Calculations on lead-tin yellow type I (Pb$_2$SnO$_4$) [Pbam] with r2SCAN+rVV10 yield a total magnetic moment per atom of 0.00 μ_B/atom.
With DFT-PBE, we obtain for Cs$_2$Li$_2$SnSe$_4$ [Ibam] an atomic volume of 31.8 Å^3/atom.
With DFT-r2SCAN, we obtain for VIr$_3$ [Pm$\bar{3}$m] a formation energy per atom of -0.54 eV atom⁻¹.
Calculations on KAs2 [C2/m] with r2SCAN+rVV10 yield an atomic volume of 28.6 Å^3/atom.
Calculations on K$_2$MgSnO$_4$ [I$\bar{4}$] with DFT-r2SCAN yield a bulk modulus K of 51 GPa.
Calculations on CrIClF [Fddd] with r2SCAN+U yield a density of 3.85 g cm⁻³ and an energy relative to the most stable decomposition products of 68 meV atom⁻¹.
Calculations on RhPS [R3] with DFT-PBE yield a total magnetic moment per atom of 0.00 μ_B/atom.
Calculations on KNaLiP [P21/m] with LAK yield a calculated direct band gap of 1.36 eV.
With optB86b-vdW, we obtain for Cs$_3$PdBr [Cmcm] a total magnetic moment per atom of 0.00 μ_B/atom.
With DFT-HSE06, we obtain for Li$_2$CuBN$_2$ [P4$_2$/mnm] a calculated energy gap of 3.33 eV.
With DFT-HSE06, we obtain for Hf$_3$Ni$_3$SbAs$_3$ [R3c] a calculated energy gap of 0.81 eV.
Calculations on TiFeAs [P4/nmm] with DFT-r2SCAN yield a lowest zone-center optical phonon frequency of 113 1/cm and a maximum phonon frequency ω$_{max}$ at the Gamma point (no NAC) of 289 1/cm.